First-principles data

[DFT-r2SCAN] amorphous In-Ga-Zn-O (In:Ga:Zn = 1:3:2), O atom (bonded to 2 Ga and 1 Zn; 3.09 Å from the defect) at an O vacancy (charge +2; the missing O was bonded to 1 In and 3 Ga; nearest metals Ga at 2.2 Å, In at 2.3 Å, Ga at 2.5 Å, Ga at 2.6 Å and Ga at 3.0 Å) (remark: not checked against measurements; a learned potential made the glass; without the cell's charged background, about 0.2 eV higher per unit of positive charge; with the core hole its sign may differ): O 1s binding energy shift in the initial-state approximation, relative to the O mean in the pristine film = 0.51 eV, change in the atom's initial-state O 1s binding energy on introducing the defect = -0.12 eV
[r2SCAN+rVV10 with HSE06 band edges] cubic AlIn3As4 (P-43m, cubic), Ni in an interstitial position, an ordered alloy (remark: a lower state may be missing; spin-orbit coupling matters here, and is left out; less sure for a partly filled d or f shell): ε(1+/0) − Ev = 0.54 eV, Ec − ε(1+/0) = 0.50 eV
[DFT-r2SCAN] amorphous InGaZnO4 of low density (5.24 g/cm³), O atom (bonded to 2 In and 2 Zn; 2.84 Å from the defect) at interstitial H (charge -1; as H on metal; nearest metals In at 1.8 Å, In at 1.9 Å, Zn at 2.8 Å, Zn at 3.0 Å and Zn at 3.3 Å) (remark: not checked against measurements; a learned potential made the glass; usually not the lowest form at this charge; includes a lasting rearrangement of the glass; without the cell's charged background, about 0.2 eV higher per unit of positive charge; with the core hole its sign may differ): O 1s binding energy shift in the initial-state approximation, relative to the O mean in the pristine film = -0.47 eV, change in the atom's initial-state O 1s binding energy on introducing the defect = -0.01 eV
[rev-vdW-DF2 on r2SCAN+rVV10 geometries] amorphous phase of Al2O3, one N2 molecule, at one cell's lowest site, centred 2.32 Å from the nearest atom of the undisturbed glass, closest contact N to Al 2.14 Å (remark: not checked against measurements; a learned potential made the glass; for the intact gas, which may also react with the glass): incorporation energy relative to the isolated gas species (negative if bound) = 0.91 eV
[B2GP-PLYP-D3(BJ)//ωB97X-D3(BJ)] the gas-phase dissociative electron attachment e⁻ + SnMeBr2 → SnMeBr⁻ + Br (remark: not checked against measurements): 0 K thermochemical limit for the reaction = 0.74 eV
[DD-PBE0] substitutional Cl at the O site in a-InGaZnO with In:Ga:Zn = 2:1:1, at an O site originally bonded to In at 2.10 Å, In at 2.17 Å, In at 2.19 Å, In at 2.38 Å (remark: a learned potential made the glass; not checked against measurements; one site in one model): Ec − ε(1+/1−) = 0.21 eV
[transition-state theory on r2SCAN on r2SCAN+rVV10 geometries] bridged organosilica glass (SiCOH) with 25% CH2 and 75% O bridges (simulated as Si32C16O48H32), one CO2 molecule (remark: not checked against measurements; the glass is a bond-switching model; may hold only below about 10^4 Pa; uncertain by an order of magnitude or more; a real film may be far more permeable; in some cells a lower path may be missing): base-10 logarithm of the dilute-gas permeability P in mol/(m s Pa) at 25 °C, median across 5 cells = -27.6
[harmonic transition-state theory on r2SCAN+rVV10//rev-vdW-DF2] the reaction CHOH* → HCO* + H* on Al/Sc-terminated Al3Sc(111) (remark: the same calculation in rev-vdW-DF2 missed its lab check on barriers): lg(k_fwd/s⁻¹) at 200 °C = 6.5, lg(k_fwd/s⁻¹) at 300 °C = 7.7, lg(k_fwd/s⁻¹) at 400 °C = 8.5, base-10 logarithm of the per-site reverse rate constant in s⁻¹ at 300 °C and unit coverages = 1.4